DFT results

When the HfNTa (100) surface (P4/nmm, no. 129) (4.9 Å film) is calculated with HSE06, the work function is 3.15 eV. When the AlCoCu6 (11-20) surface (R-3m, no. 166) (6.0 Å film) is calculated with r2SCAN, the work function is 4.76 eV. When the CoGe2IrLa (100) surface (I-4m2, no. 119) (8.2 Å film) is calculated with r2SCAN, the work function is 4.04 eV. When the Al2LuNi (110) surface (Cmcm, no. 63) (11.1 Å film) is calculated with LDA, the work function is 4.69 eV. We ran LDA on a free-standing 2D crystal of S3Se3TaW2 (Cm, no. 8) (3 layers) (remark: doubtful) and found that its work function is 5.48 eV. When the (001) surface of PdNi4Cu4 (I4/mmm) (3.5 Å film) is calculated with r2SCAN, the work function is 4.81 eV. We ran HSE06 on the (001) surface of SrCuS2 (Cmcm) (6.8 Å film) and found that its work function is 4.13 eV. When the Co2PtSi2 (100) surface (P4/mbm, no. 127) (6.6 Å film) is calculated with HSE06 (remark: doubtful), the work function is 4.78 eV. We ran MGGAC on the RhRu5 (100) surface (C2/m, no. 12) (12.3 Å film) and found that its work function is 5.13 eV. When the (100) surface of PdAg3 (Pmmn) (7.0 Å film) is calculated with HSE06 (remark: doubtful), the work function is 4.38 eV. When the (11-20) surface of InGaO2 (R-3m) (7.5 Å film) is calculated with HSE06, the work function is 3.97 eV. We ran HISS on the In4LaPd (110) surface (Cmcm, no. 63) (13.2 Å film) and found that its work function is 3.67 eV. We ran LDA on the Ga2Ir2Ta2Zr (10-11) surface (R-3m, no. 166) (11.1 Å film) and found that its work function is 4.50 eV. We ran r2SCAN on the La2Pd6Zn (0001) surface (P-3m1, no. 164) (11.7 Å film) (remark: doubtful) and found that its work function is 4.43 eV. We ran vdW-DF2 on the (0001) surface of Ti2Ni2Zn3 (R-3m) (12.4 Å film) and found that its work function is 4.63 eV. We ran r2SCAN on the Mn4Ti5W (110) surface (P4/mmm, no. 123) (4.2 Å film) (remark: doubtful) and found that its work function is 4.14 eV. We ran PBEsol on the (001) surface of AuAl (P4/nmm) (15.8 Å film) and found that its work function is 4.33 eV. We ran r2SCAN+rVV10 on the L21 GaNi2Sc (110) surface (10.5 Å film) and found that its work function is 3.96 eV. When a (001)-oriented slab of Co2Pt (about 11 Å thick, with Rh for the outermost Co) is calculated with LDA, the work function is 5.61 eV. We ran r2SCAN on a (10-10)-oriented slab of CoGeNi (about 11 Å thick (on the ordered crystal's own axes), with Ir for the outermost Co) (remark: doubtful) and found that its work function is 4.94 eV. We ran HSE06 on Al substituting for Cd in a sheet of CdI2 (1 in 12) and found that its work function is 4.40 eV. When Sb substituting for Se (site 5 of 6) in a sheet of Pt2SSe3 (8.33% Sb) is calculated with optB88-vdW (remark: doubtful), the work function is 5.88 eV. We ran v2-sregTM on the (010) surface of BaPtAuBiSb (P21/m) (9.6 Å film) and found that its work function is 3.72 eV. We ran rev-vdW-DF2 on the (11-20) surface of NbMoRuC (P-6m2) (7.5 Å film) and found that its work function is 4.25 eV. We ran optB88-vdW on the Sb3Se2Te2 (010) surface (C2/m, no. 12) (10.7 Å film) (remark: doubtful) and found that its work function is 4.51 eV. We ran HISS on a (10-10)-oriented slab of ScZn6Zr2 (about 13 Å thick ({11-20} on the underlying hexagonal axes)) and found that its work function is 4.55 eV. We ran HSE06 on the Al4Co2CuRu (100) surface (I4/mmm, no. 139) (9.8 Å film) (remark: doubtful) and found that its work function is 4.88 eV. We ran r2SCAN+SOC on a free-standing 2D crystal of Hf2S4Se2Ta (C2/m, no. 12) (4 layers) and found that its work function is 5.20 eV. We ran HSE06 on the InNZr2 (11-20) surface (R-3m, no. 166) (6.5 Å film) and found that its work function is 3.15 eV. We ran vdW-DF2 on a free-standing 2D crystal of S3SeTaW (Pm, no. 6) (3 layers) (remark: doubtful) and found that its work function is 5.89 eV. When a (10-10)-oriented slab of Ca2MgRh3 (about 10 Å thick (on the ordered crystal's own axes), with Ba for the outermost Ca) is calculated with HISS, the work function is 2.02 eV. We ran HSE06 on the C4SiTaZr2 (11-20) surface (P3m1, no. 156) (5.1 Å film) and found that its work function is 3.45 eV.